Calculated properties

perovskite superlattice with SrTiO₃ and LaScO₃ layered parallel to the (111) plane, 1 and 1 cation planes in turn, stress-free by HSE06 on r²SCAN+rVV10 geometries (remark: not checked against measurements) -> excess energy over a mechanical mixture of 0.5 perovskite SrTiO₃ and 0.5 perovskite LaScO₃ 13.1 meV per formula unit